DFT results

Formula, Symmetry, System, Theory, Remark, Result
bond scission in HfBr3* yielding HfBr2* + Br* on Si-terminated HfSi(210) (axes chosen so that b < c < a), -, -, RPBE//rev-vdW-DF2, the saddle has no imaginary mode on a rigid slab, activation energy from the adsorbed reactant 0.65 eV
protonolysis reaction MoI4 + (CH3)2NNH2 → Mo(CH3N(CH3)NH)I3 + HI in the gas phase, -, -, ωB97M-V//ωB97X-D3(BJ), this method missed its lab check on transition metals' reaction enthalpies, ΔHr(T = 298 K) -22.0 kJ/mol; Gibbs free energy change for the reaction at 100 °C and 1 bar -16.9 kJ/mol; Gibbs free energy change for the reaction at 200 °C and 1 bar -15.9 kJ/mol; Gibbs free energy change for the reaction at 300 °C and 1 bar -15.2 kJ/mol; Gibbs free energy change for the reaction at 400 °C and 1 bar -14.6 kJ/mol
iridium silicide IrSi, No. 62, "solute Cu atoms, chemical-potential range limited by precipitation of the pure elements or by vacancies forming spontaneously, without other compounds as competing phases", PBEsol on r²SCAN geometries, not checked against measurements, "activation energy for interstitial diffusion at equilibrium under Ir-rich conditions, referenced to the most stable site 1.84 eV; activation energy for interstitial diffusion at equilibrium under Si-rich conditions, referenced to the most stable site 3.30 eV"
HfN, Fm-3m, "free-standing 0.45 nm thick (100) film, 2 atomic layers, 300 K, current along [001]", RPBE on rescaled r²SCAN geometries, not checked against measurements, ballistic conductance per unit width 7.30 G₀/nm; Sharvin conductance per unit cross section GSh/A 1.24 ×10¹⁵ S/m²; conductance per unit cross section relative to bulk in the ballistic limit 1.19; conductivity normalised by its bulk value at the same constant τ 0.849
"zb-ZnS(110) with one H2S per outermost Zn, 1/3 dissociated into SH + H", -, "C atom (in C2H6In; bonded to 3 H and In; one of 2 alike) of the adsorbed product of the step S-H* + InMe3 → S-InMe2* + CH4, 0.82 nm⁻² coverage", HSE06 ΔSCF on r²SCAN+rVV10 geometries, "not checked against measurements; the surface is metastable, as it has a lower form; the product may have lower forms", ΔBE(C 1s) vs. C bonded to 3 H and In in InMe3(g) -0.83 eV
α-quartz SiO2(10-10) with 7.6 vicinal silanols per nm², -, "ordered monolayer of the silanetriol C10H7F17O3Si (O-H* + R-Si(OH)3 → O-Si(OH)2R* + H2O, R = 1H,1H,2H,2H-perfluorodecyl), coverage 3.82 molecules nm⁻², 1 per surface cell", rev-vdW-DF2, not checked against measurements; the silanes aren't cross-linked, monolayer formation energy per molecule from the uncoated substrate and the vapor (negative values favorable) -1.12 eV; area-normalised energy of reaction between the uncoated substrate and the vapour (negative when exothermic) -4.3 eV/nm²
amorphous InGaZnO4 with 6.9 OH groups/nm², -, "C atom (bonded to 3 H and N; one of 6 alike) of intact adsorbed Ga(NMe2)3, 0.86 nm⁻² coverage", PBEsol ΔSCF on r²SCAN+rVV10 geometries, "not checked against measurements; one small patch, and a learned potential made the glass; the surface is metastable, as it has a lower form; a bond of the surface opens", core-level C 1s binding-energy shift (relative to C bonded to 3 H and N in gaseous Ga(NMe2)3) -0.40 eV
amorphous In-Ga oxide (In:Ga = 1:1), -, "Ga atom (bonded to 4 O; 3.86 Å from the defect) at an O vacancy holding one H (charge -1; as H on metal; the missing O was bonded to 3 In and 1 Ga; nearest metals Ga at 1.5 Å, In at 2.4 Å, In at 2.4 Å, In at 2.5 Å and Ga at 3.6 Å)", LAK on r²SCAN geometries, "such values missed their lab check; a learned potential made the glass; it may ionize in a larger cell; metals trap two of the electrons, and in HSE06 such forms are almost never as stable as charge +1", ⁷¹Ga quadrupolar coupling constant C_Q 15.3 MHz
substitutional Rh atom in the top layer of Cu(110), -, -, rev-vdW-DF2, -, signed vertical distance of Rh above the clean slab's top atoms 0.06 angstrom; displacement Δr of Rh from its nominal lattice site 0.06 angstrom; r(Rh–nearest Cu) 2.53 angstrom; partial charge on Rh from Bader analysis -0.32 e; Δr_max (host atoms) 0.04 angstrom
"Ni(CH2CHCH2)2(ads) on (Al,Ni)-terminated NiAl(110) with C2H5(ads) already present at 5.3 nm⁻²", -, 0.94 nm² of surface per periodic cell, rev-vdW-DF2, the layer has a lower arrangement that the search missed, longest nickel-carbon bond length in the adsorbate 2.02 angstrom; C–C bond length in the adsorbate 1.42 angstrom
amorphous In-Ga oxide (In:Ga = 2:1), -, "O atom (bonded to 3 In; 3.34 Å from the defect) at an O vacancy holding one H (charge +1; as H on metal; the missing O was bonded to 2 In and 1 Ga; nearest metals Ga at 2.0 Å, In at 2.1 Å, In at 2.2 Å, In at 3.4 Å and In at 3.6 Å)", r²SCAN, "not checked against measurements; a learned potential made the glass; includes a lasting rearrangement of the glass; without the cell's charged background, about 0.2 eV higher per unit of positive charge; with the core hole its sign may differ", initial-state oxygen 1s core-electron binding energy minus its mean value in the film without defects -0.20 eV; initial-state O 1s core-level binding energy shift relative to the same atom in the defect-free structure 0.14 eV
wurtzite AlN, No. 186, "Ca_Al-Li_Al associate, charge 0, spin 1/2, about C1 symmetry, nucleus: Al with 4 N at 1.84 to 1.99 Å, 1.99 Å from the atom with the most spin", HSE06, -, ²⁷Al quadrupolar coupling constant 9.83 MHz; asymmetry parameter of the electric-field-gradient (EFG) tensor 0.69; spin density integrated over the atom's Voronoi cell 0.006 electrons; atomic p spin population ρp (PAW sphere) 0.001 electrons; atomic d spin population ρd (PAW sphere) 0.003 electrons
amorphous Al2O3 with a surface fluorine density of 7.2 nm⁻², -, "I atom (bonded to Si, and to Al of the surface) of intact adsorbed SiH2I2, 0.90 nm⁻² coverage", r²SCAN ΔSCF on r²SCAN+rVV10 geometries, "its lab check passed, but had no case like this; one small patch, and a learned potential made the glass; the surface is metastable, as it has a lower form", "I 3d5/2 binding energy (referenced to the vacuum level of the adsorbate-free surface, calibrated to one measured line) 627.10 eV"
HCl(a) → Cl(a) + H(a) step on a tetragonal WSi2(112) slab with Si termination and a pre-existing N adlayer of 7.2 atoms per nm², -, 1.24 nm² of surface per periodic cell, RPBE//rev-vdW-DF2, the surface itself rearranges; the saddle has no imaginary mode on a rigid slab, "Ea of the reverse step, with the products adsorbed apart as the reference 1.99 eV"
excess La atom in non-crystalline Cu50Zr50, -, "initially placed in the largest voids and relaxed, averaged over sites", RPBE on r²SCAN geometries, not checked against measurements; a learned potential made the glass, "solution energy relative to bulk La 1.18 eV; transition-state solution energy for the easiest hop, relative to bulk lanthanum 2.52 eV"
amorphous indium gallium zinc oxide with an atomic ratio of In:Ga:Zn = 1:3:6, -, "Zn atom (bonded to 4 O at 1.92 to 2.03 Å), non-defective cell, melt-quench realization 8", r²SCAN, such values missed their lab check; a learned potential made the glass, ⁶⁷Zn quadrupolar coupling constant C_Q 16.0 MHz; EFG tensor asymmetry 0.63
the reaction Ru(acac)(CO)2* → Ru(CO)2* + acac* on Ru(10-15), -, acac: acetylacetonate, harmonic transition-state theory on RPBE//rev-vdW-DF2, "the barrier may be too low, as DFT didn't follow the whole path", "log₁₀ of the forward rate constant kf (s⁻¹) at 200 °C 10.6; log₁₀ of the forward rate constant kf (s⁻¹) at 300 °C 11.0; log₁₀ of the forward rate constant kf (s⁻¹) at 400 °C 11.3; log10 kb (s⁻¹ per site, unit coverages) at 300 °C 5.4"
BN, No. 216, "substitutional vanadium impurity at the boron site, overall spin moment 0 μB when the defect charge is +2, 1 μB when it is +1", HISS, such values missed their lab check, 0 K emission peak width (FWHM) for capture of a CBM electron by the +2 charge state 0.66 eV
the reaction Ni(CH2CHCH2)(Cp)* → Ni(CH2CHCH)(Cp)* + H* on Ni/Si-terminated NiSi(111) precovered with 7.8 Ni per nm², -, 1.16 nm² cell, harmonic transition-state theory on RPBE//rev-vdW-DF2, "the barrier may be far too high, as the path may not begin at the reactant's lowest pose; may be too fast, as any rise to the separated fragments isn't counted", log10 of the reaction probability per gas-surface collision at 300 °C 0.0
an O vacancy with added H near the interface of amorphous HfO2 on amorphous Al2O3, -, 0.9 Å into the amorphous Al2O3 from interface 1, HSE06, one site in one model; a lower structure may be missing; the passivant doesn't stay bonded at the defect; includes a wider rearrangement of the stack; its depth differs with its charge; not checked against measurements, "Eb(H) at constant q = +2 (vs. free H atom, Eb > 0 means bound) 0.96 eV"
"Ge(111), with one H on each top Ge atom", -, "etch step (*Ge)GeHF2 + HF(g) + H2O(g) → *GeH + GeHF3(g) + H2O(g) (HF breaking the last Ge-Ge back bond, with H2O as the proton's relay), 1.25 nm² cell", transition-state theory on r²SCAN+rVV10, this method missed its lab check on barriers; a lower path may exist, common logarithm of the rate coefficient in s⁻¹ for crossing the barrier from the adsorbed state at 25 °C -14.1; common logarithm of the rate coefficient in s⁻¹ for crossing the barrier from the adsorbed state at 250 °C -3.0; common logarithm of the rate coefficient in s⁻¹ for crossing the barrier from the adsorbed state at 600 °C 3.0
amorphous In-Ga-Zn oxide (In:Ga:Zn = 10:1:1), -, "In atom (with a share of the trapped electrons; neighbours O at 2.08, 2.17 and 2.19 Å; nearest metal In at 2.93 Å; 2.66 Å from the defect) at interstitial H (charge -1; as a hydroxyl; nearest metals In at 2.6 Å, In at 2.6 Å, In at 2.7 Å, In at 2.8 Å and In at 3.1 Å)", HSE06 on r²SCAN geometries, "such values missed their lab check, which had only other elements; a learned potential made the glass; it may ionize in a larger cell; metals trap two of the electrons, and in HSE06 such forms are almost never as stable as charge +1", indium-115 quadrupolar coupling C_Q -380 MHz; EFG tensor asymmetry 0.14
amorphous indium gallium zinc oxide with an atomic ratio of In:Ga:Zn = 3:2:1, -, "H atom (neighbours Ga at 1.73 Å (which has 5 O), Ga at 1.92 Å (4 O); nearest O at 2.37 and 2.50 Å) at interstitial H (charge -1; as H on metal; nearest metals Ga at 1.7 Å, Ga at 1.9 Å, Ga at 2.8 Å, Ga at 2.9 Å and In at 3.3 Å)", HSE06 on r²SCAN geometries, "such values missed their lab check, which had only other elements; a learned potential made the glass; usually not the lowest form at this charge", quadrupolar coupling C_Q(²H) 0.067 MHz; EFG tensor asymmetry 0.06
clean Au(111), -, "ordered monolayer of the carboxylic acid C3H6O2 (R-COOH → RCOO* + ½ H2, R = ethyl), coverage 3.92 molecules nm⁻², 2 per surface cell", optB88-vdW on rev-vdW-DF2 geometries, this kind of calculation missed its lab check; such changes were mostly too negative; noisy by about 0.05 eV; without the herringbone reconstruction, ΔΦ -0.82 eV
α-Ga2O3, No. 167, "Zn_i center, charge state +2, free-carrier scattering neglected, defect concentration 1 × 10²⁰ cm⁻³, T = 300 K, RTA", r²SCAN + T-matrix and Boltzmann transport, this method missed its lab check on dopants that give free carriers; the defect's scattering is probably a little low, frequency up to which the spectral thermal conductivity integrates to 50% of κ_lat 2.3 THz; MFP below which phonons contribute 50% of the lattice thermal conductivity 63 nm
wurtzite GaN, No. 186, "Ca_Ga-Sc_Ga associate, charge +1, spin 1, about Cs symmetry, nucleus: Sc with 4 N at 2.02 to 2.08 Å, part of the defect, 4.84 Å from the atom with the most spin", HSE06, not checked against measurements, scandium-45 quadrupole coupling constant (QCC) 7.48 MHz; asymmetry parameter of the electric-field-gradient (EFG) tensor 0.89
"bare CoSi2(111), ending in a Si-Co-Si trilayer", -, "ordered monolayer of the amine C10H6F17N (R-NH2 → RNH2*, R = 1H,1H,2H,2H-perfluorodecyl), coverage 2.73 molecules nm⁻², 1 per surface cell", rev-vdW-DF2, this kind of calculation missed its lab check; such changes were mostly too negative, ΔΦ -1.48 eV
an O vacancy with added 2 H near the interface of SiO2 on relaxed Si0.25Ge0.75(001), -, 0.0 Å into the amorphous SiO2 from interface 1, HISS, one site in one model; shallow levels aren't counted, charge state with the lowest formation energy at every Fermi level in the Si0.25Ge0.75 gap 0.00 e
"CdSe:Al (wurtzite, P63mc) with Al_Cd on 6.25% of the Cd sublattice, 1.1×10²¹ cm⁻³", -, "periodically arranged neutral impurities, cell dimensions from r2SCAN+rVV10 for the undoped crystal, no spin-orbit interaction", r²SCAN, not checked against measurements, Fermi energy measured from the bottom of the conduction band in the dopant-free host with as many added electrons and a uniform neutralizing background 1.508 eV
a-InZnO (In:Zn = 1:3), -, "In atom (bonded to 6 O; 3.90 Å from the defect) at interstitial H (charge -1; as H on metal; nearest metals Zn at 1.7 Å, In at 1.9 Å, Zn at 2.2 Å, In at 2.5 Å and Zn at 2.9 Å)", r²SCAN, "not checked against measurements; a learned potential made the glass; usually not the lowest form at this charge; without the cell's charged background, about 0.2 eV higher per unit of positive charge; with the core hole its sign may differ", initial-state indium 1s core-electron binding energy minus its mean value in the film without defects -0.03 eV; initial-state In 1s core-level binding energy shift relative to the same atom in the defect-free structure -0.04 eV
gas-phase reaction Si(OCH3)4 + CH3SH → Si(OCH3)3(SCH3) + CH3OH, -, -, transition-state theory with Eckart tunneling on ωB97M-V//ωB97X-D3(BJ), this method missed its lab check on rates, log10 k_HPL at 100 °C (k in cm³/molecule/s) -34.0; log10 k_HPL at 200 °C (k in cm³/molecule/s) -30.0; log10 k_HPL at 300 °C (k in cm³/molecule/s) -27.3; log10 k_HPL at 400 °C (k in cm³/molecule/s) -25.4
SnF4(001), -, "top Sn atom (originally bonded to 6 F) carrying 1 N2H4, 1.65 nm² cell", r²SCAN+rVV10, -, Sn Bader charge 2.73 e; total Bader charge of the ligands 0.34 e; outward relaxation of the Sn atom 0.03 angstrom; shortest bond length between the Sn atom and the surface 2.09 angstrom; number of remaining Sn–surface bonds 5